DFT results

monoclinic ordered AlP0.75Sb0.25 (space group Cm), on the lattice of Ga4P3Sb by PET-OMat-S (machine-learned potential) (remark: without LO-TO splitting) => highest phonon wavenumber at q = 0 (without LO–TO splitting) 423 cm-1
GeInSbTe4, 2D form by PBEsol (remark: doubtful) => vacuum work function 4.98 eV